Formula; Symmetry; System; Functional; Remark; Surface energy σ [J/m²]
(110) TiRuFeGe surface; F-43m; 10.4 Å film; DFT-LDA; doubtful: it includes the strain energy of another functional's geometry; 2.62
(110) MgRh2Al surface; P4/mmm; 8.5 Å film; r2SCAN meta-GGA; -; 2.06
(100) CsTiSeS2 surface; P-1; 5.4 Å film; HSE06 hybrid DFT; -; 0.21
(110) YB6 surface; Pm-3m; 5.8 Å film; DFT-LDA; doubtful: it includes the strain energy of another functional's geometry; 3.16
CdZn2Se2Te; P3m1; (11-20) surface, 8.4 Å film; rev-vdW-DF2; doubtful: it includes the strain energy of another functional's geometry; 0.37
(010) PdGaF6 surface; P-1; 11.2 Å film; PET-MAD-S 1.6 (machine-learned potential); -; 0.38
(11-20) CoNi5 surface; P-6m2; 4.9 Å film; PET-OMat-S (machine-learned potential); -; 2.45
FrNbF6; R-3; (11-20) surface, 8.1 Å film; PET-MAD-S 1.6 (machine-learned potential); -; 0.09
(11-20) Ga2PSb surface; P3m1; 10.2 Å film; r²SCAN+rVV10; -; 0.56
MnCuGa; P63/mmc; (10-10) surface, 10.6 Å film; r2SCAN meta-GGA; -; 1.70
(0001) CoNi2 surface; P-3m1; 18.0 Å film; PBEsol+SOC; -; 2.20
(11-20) TaWCN surface; P-6m2; 7.3 Å film; HSE06 hybrid DFT; doubtful: it includes the strain energy of another functional's geometry; 3.53
(010) InAl2N3 surface; Cc; 9.7 Å film; r2SCAN meta-GGA; -; 2.05
(11-20) CrMoCN surface; P3m1; 5.6 Å film; DFT-LDA; doubtful: it includes the strain energy of another functional's geometry; 2.91
CoPt; P-3m1; (10-10) surface, 4.6 Å film; MACE-MPA-0 (machine-learned potential); -; 1.77
HfTaNb; I4mm; (100) surface, 8.4 Å film; r2SCAN meta-GGA; -; 2.18
(110) Mn2FePtNi2 surface; P4mm; 5.8 Å film; HSE06 hybrid DFT; doubtful: it includes the strain energy of another functional's geometry; 1.76
(110) ScHfGe4 surface; Amm2; 8.0 Å film; DFT (PBEsol); -; 1.42
(110) HfFe2Ge surface; Fm-3m; 4.2 Å film; LDA+SOC; doubtful: it includes the strain energy of another functional's geometry; 2.23
NbVO5; P4/nmm; (100) surface, 16.9 Å film; DFT (PBEsol); -; 0.69
(010) TlCdSb surface; Pnma; 7.4 Å film; HSE06 hybrid DFT; doubtful: it includes the strain energy of another functional's geometry; 0.28
(100) Co2Pt2Ni3 surface; C2/m; 12.0 Å film; PET-OMat-S (machine-learned potential); -; 2.35
(100) CuIn5 surface; I4/mcm; 7.0 Å film; WC; doubtful: it includes the strain energy of another functional's geometry; 0.64
(11-20) Mg2ScPd2 surface; P-3m1; 9.0 Å film; r2SCAN meta-GGA; -; 1.13